Calculated properties

| Crystal | Space group | Case | Theory | Remark | Result |
|---|---|---|---|---|---|
| WF6 on θ = 0.25 ML O (hcp hollows, 2×2) on Ru(0001) | - | intact molecule, surface coverage 0.99 nm^-2 | rev-vdW-DF2 | not checked against measurements; partly dissociated, with a bond stretched by over 18%; a bond of the surface opens | adsorption energy (negative if bound) -0.52 eV |
| Al4Pt13Y6 | Im-3m | at the r2SCAN equilibrium geometry | PBEsol | - | Sharvin conductance per unit area through the (001) plane 0.254 ×10¹⁵ S/m²; Sharvin conductance per unit area through the (110) plane 0.251 ×10¹⁵ S/m²; Sharvin conductance per unit area through the (111) plane 0.253 ×10¹⁵ S/m² |
| gaseous InH3(OMe2)⁻ | - | doublet, in loosely held pieces, anion of: (dimethyl ether)trihydridoindium | ωB97X-D3(BJ) | - | shortest d(In–H) 1.786 Å; r(In-O) 4.815 Å |
| proton dissociation step [CrF(H2O)5]^2+ <=> [CrF(OH)(H2O)4]^+ + H^+ in water | - | - | PBE0-D3(BJ)/SMD//B3LYP-D4 with no outer waters and a literature proton hydration energy | the same calculation in ωB97M-V/SMD missed its lab check; the method's mean absolute error on like measurements is 4.1 log units | acid dissociation constant (pKa) at 25 °C 1.9 |
| W(110) (clean surface) | - | MoCl5 adsorbed on a full inhibitor layer of (dimethylamino)trimethylsilane (bound by SiMe3(NMe2) → SiC5H14N* + ½ H2; 2.0 per nm²), lateral cell area: 1.48 nm² | transition-state theory on rev-vdW-DF2//r2SCAN+rVV10 | not checked against measurements; its electronic state is in doubt; the inhibitors move aside, over an unknown barrier; with estimated vibrations | E_a(molecular desorption, 400 °C) in the Arrhenius rate law 5.21 eV; log10 k_des (k_des in s⁻¹) for desorption of the intact molecule at 250 °C -31.6; log10 k_des (k_des in s⁻¹) for desorption of the intact molecule at 400 °C -20.4; log10 k_des (k_des in s⁻¹) for desorption of the intact molecule at 550 °C -13.3 |
| H-covered Si(001)-2×1 with unrebonded SB steps | - | reaction SiCl2(g) + H* → SiHCl2* (insertion in a surface bond) at a surface Si atom at a step's edge, 4.73 nm² cell | transition-state theory on HSE06-D3(BJ)//r2SCAN+rVV10 | not checked against measurements | log₁₀ of the first-order rate constant for reaction from the adsorbed state, in s⁻¹, at 800 °C 9.5; log₁₀ of the first-order rate constant for reaction from the adsorbed state, in s⁻¹, at 1000 °C 9.9 |
| gaseous AlH3(thf) | - | name: trihydrido(tetrahydrofuran)aluminium | ωB97M-V//ωB97X-D3(BJ) | the ion is at best metastable | aluminum 3p content of the orbital containing the added electron in the fragmented negative ion 81 %; aluminum 3s content of the orbital containing the added electron in the fragmented negative ion 10 %; hydrogen 1s content of the orbital containing the added electron in the fragmented negative ion 6 %; root-mean-square radius of the orbital occupied by the excess electron in the dissociated anion 2.2 Å |
| non-crystalline In-Zn oxide of metal composition In:Zn = 1:1 | - | O atom (bonded to 4 In at 2.10 to 2.31 Å), pristine, quenched model 3 | LAK on r2SCAN geometries | such values missed their lab check; a learned potential made the glass | oxygen-17 quadrupolar coupling C_Q 5.32 MHz |
| Si-doped monoclinic ZrO2 (P21/c) with 6.25% of cation sites substituted | - | epitaxially strained to the (111) plane of the polar phase at +3% biaxial strain, in its own lowest-energy orientation, single Zr30Si2O64 SQS | r2SCAN+rVV10 | not checked against measurements | mean static relative permittivity at constant strain 22.9; clamped out-of-plane static dielectric constant, long axis tilted ~55° and 2-fold axis ~55° from the film normal, the normal lying within the obtuse angle 20.9; average high-frequency dielectric constant ε_∞ 4.90; smallest eigenvalue of the static ε_r tensor at zero strain change 18.6; second-largest principal static permittivity at constant strain 23.7; maximum principal value of the clamped static dielectric tensor (constant strain) 26.4 |
| formation of [RuOF3(OH)(H2O)] and H2O from [RuO2F2(H2O)2] and HF in aqueous solution | - | - | r2SCAN-D4/SMD//B3LYP-D4 with 12 explicit outer waters | not checked against measurements, and ωB97M-V/SMD's mean absolute error on binding constants is 1.8 log units; a closed shell was kept, though an open one is lower | decimal logarithm of the equilibrium constant K at 25 °C -14.1 |
| loss of one F atom from adsorbed SiCl3F to the surface, forming SiCl3* and F*, on Si-terminated Mo3Si(110) | - | - | harmonic transition-state theory on RPBE//rev-vdW-DF2 | DFT didn't follow the whole path | base-10 logarithm of the per-site reverse rate constant in s⁻¹ at 300 °C and unit coverages 0.7; log10 of the fraction of gas-phase collisions with the surface that lead to reaction at 300 °C -12.8 |
| gaseous PMe2(NHMe) | - | - | PBE0-D3(BJ) | - | P-C internuclear separation (center-ligand) 1.836 Å; P-N internuclear separation (center-ligand) 1.700 Å; IAO charge on the central P 0.71 e; central-atom P charge from Bader charge analysis 1.77 e |
| an isolated pair of neutral Cr and Kr atoms | - | lowest electronic state found, relative to the separate atoms | scalar-relativistic r2SCAN | not checked against measurements | energy relative to the separated atoms at R = 1.2 Å 54.03 eV; energy relative to the separated atoms at R = 1.3 Å 36.38 eV; energy relative to the separated atoms at R = 1.4 Å 24.75 eV; energy relative to the separated atoms at R = 1.5 Å 16.95 eV; energy relative to the separated atoms at R = 1.6 Å 11.68 eV; energy relative to the separated atoms at R = 1.8 Å 5.718 eV |
| dicobalt hexacarbonyl tert-butylacetylene adsorbed on bare bixbyite In2O3(111) | - | intact molecule, surface coverage 0.56 nm^-2 | RPBE-D3//r2SCAN+rVV10 | not checked against measurements; at best metastable, as a reacted form is lower in r2SCAN+rVV10; a bond of the surface opens | adsorption energy (negative if bound) -0.68 eV |
| 2H-Se2W | P63/mmc | Cd_W | r2SCAN+rVV10 with HSE06 band edges | - | q_max (stable charge states) 1 e; lowest stable defect charge state -2 e |
| SiZr2 | I4/mcm | stoichiometric compound | PBEsol + transition-state theory with r2SCAN vibrations | the same calculation in r2SCAN missed its lab check on diffusion in compounds; a lower path may exist | E_a of the formula-unit net-transport diffusivity (not tracer) at 300 °C, ∥ c 5.52 eV; log10 D_c of whole formula units (D_c in cm²/s, net transport along c, not tracer) at 100 °C -74.6; log10 D_c of whole formula units (D_c in cm²/s, net transport along c, not tracer) at 300 °C -48.6; log10 D_c of whole formula units (D_c in cm²/s, net transport along c, not tracer) at 400 °C -41.4 |
| adsorbate-free Mo(110) | - | one impact of a neutral 15 eV Ar atom, 0° off-normal, 0 K slab, initial line of flight 0.87 Å from Mo in the top layer and 0.84 Å from Mo at z = 2.1 Å, depth z positive into the slab from the outermost host atom | r2SCAN molecular dynamics | one trajectory, not a mean | nearest-neighbor distance d_NN of the projectile at 1.3 fs 4.23 Å; nearest-neighbor distance d_NN of the projectile at 8.9 fs 3.60 Å; nearest-neighbor distance d_NN of the projectile at 16.6 fs 2.97 Å; nearest-neighbor distance d_NN of the projectile at 24.3 fs 2.36 Å; nearest-neighbor distance d_NN of the projectile at 32.9 fs 1.81 Å; nearest-neighbor distance d_NN of the projectile at 37 fs 1.72 Å |
| Si2Ti | Fddd | C54-type structure, setting with b < a < c, [001] tensile loading, remaining stresses relaxed to zero | r²SCAN | past the first instability in r2SCAN | relative change in volume ΔV/V_0 under 10% tensile strain 7.1 %; relative change in volume ΔV/V_0 under 12.5% tensile strain 8.9 %; relative change in volume ΔV/V_0 under 15% tensile strain 10.4 %; relative change in volume ΔV/V_0 under 17.5% tensile strain 12.2 %; relative change in volume ΔV/V_0 under 20% tensile strain 13.9 %; relative change in volume ΔV/V_0 under 22.5% tensile strain 15.6 % |
| hcp Ru(0001) / L12 Al3Sc(111) junction | - | from bottom to top, interface supercell of 13:3 surface cells, strain no more than 1.3%, close-packed rows 16° off those of the crystal before | PBEsol + Landauer transport | the same calculation in r2SCAN missed its lab check on sharp joins of pure metals; an idealized interface | area-normalized resistance 1.50 fΩ m²; R̄ (incident from bottom Ru) 77.8 %; R̄ (incident from the upper Al3Sc) 32.7 %; Landauer G/A 0.3685 ×10¹⁵ S/m² |
| amorphous InGaZnO4 (cooled at 270 K/ps) | - | In atom (bonded to 6 O; 3.18 Å from the defect) at interstitial H (charge +1; as a hydroxyl; nearest metals Zn at 2.4 Å, In at 2.6 Å, Ga at 2.6 Å, In at 2.8 Å and In at 2.9 Å) | r²SCAN | such values missed their lab check, which had only other elements; a learned potential made the glass | indium-115 quadrupolar coupling C_Q 266 MHz; EFG asymmetry parameter η 0.51 |
| beta-N4Si3 | - | C_Si, charge -3, spin 1/2, about C1 symmetry, nucleus: Si with 4 N at 1.72 to 1.77 Å, 2.92 Å from the atom with the most spin | DD-PBE0 on HSE06 geometries | this charge is never the stable one; the isotropic part lacks core polarization | Fermi-contact hyperfine coupling a for silicon-29 -24.4 MHz; anisotropic ²⁹Si hyperfine constant b (A∥ = a + 2b) -2.36 MHz |
| hcp Ti(0001) / Al-terminated θ-CuAl2(110) junction | - | lowest layer listed first, 3 and 1 surface cells matched, strain within 3%, close-packed rows parallel | r2SCAN + Landauer transport | this method missed its lab check on sharp joins of pure metals; an idealized interface; may not be converged | spin-resolved specific resistance (spin up) 18.2 fΩ m²; RA_↓ 14.2 fΩ m² |
| gaseous SiMeF3⁺ | - | doublet, cation of: trifluoro(methyl)silane | ωB97X-D3(BJ) | - | r(Si-C) 2.156 Å; distance between the central Si atom and a coordinating F atom 1.543 Å; carbon–silicon–fluorine angle 101 °; fluorine–silicon–fluorine angle 117 ° |
| gaseous GaMe2(acac) | - | name: (acetylacetonato)dimethylgallium | ωB97M-V without VV10//ωB97X-D3(BJ) | not checked against measurements | static isotropic electronic polarizability α_iso 18.4 Å^3 |